DFT results

Task: estimate the DFT-HSE06 result for Mg2Ni6C in Fm-3m, #225.
Answer: computed energy band gap 0.00 eV

Task: estimate the DFT-HSE06 result for HgZnS2 in Pmn21, #31.
Answer: computed energy band gap 1.49 eV